Calculated properties

At the r²SCAN level, Th5GeSe4 [Immm, orthorhombic] shows a net moment of 0.00 μB/atom.
At the HSE06+D3 level, tin(IV) selenide [Fdd2, orthorhombic] shows a net moment of 0.00 μB/atom.